Calculated properties

Formula  Symmetry  Case  Method  Computed band gap [eV]
orthorhombic Nb5Mn  Cmmm  -  hybrid DFT (HSE06)  0.00
monoclinic Sn5Se3Te2  C2/m  -  hybrid DFT (HSE06)  0.00
hexagonal FeIn  P6/mmm  -  PBEsol+DMFT  0.00
Cs2NaInBr6  Fm-3m  -  M06-HF  8.53
BaCaIrAgN  Imma  +1% biaxial strain in the (001) plane, other dimensions held  HISS+SOC  0.00
Ag2ScInS4  I-4  +2.4% shear strain between [001] and [100]  PBEsol0+SOC  3.17
orthorhombic HfTa2NbC4  Pmm2  -  hybrid DFT (HSE06)  0.00
Ag2Al2STeSe2  C2  -0.5% biaxial strain in the (001) plane  hybrid DFT (HSE06)  2.34
rhombohedral FrRb2Ag3As2  R-3m  in the unit cell of FrRb2Ag3Sb2  hybrid DFT (HSE06)  1.53
orthorhombic Ba2TaNO3  Cmcm  -  GW (G0W0@r²SCAN)  2.03
trigonal YAlN2  P3m1  uniaxial strain ∥ [1-100]: -1.5%  QSGW  3.39
monoclinic NiPdAg2O4  P2/m  -  hybrid DFT (HSE06)  1.44
HfSi  Pnma  on the lattice of TiSi  hybrid DFT (HSE06)  0.00
SnBi4S7  P-3m1  -1.2% uniaxial strain along [11-20]  PBE0  1.61
rhombohedral InAlPAs  R3m  -  N12-SX  2.20
HfPt2S6  C2/m  -  DFT (r2SCAN)  1.21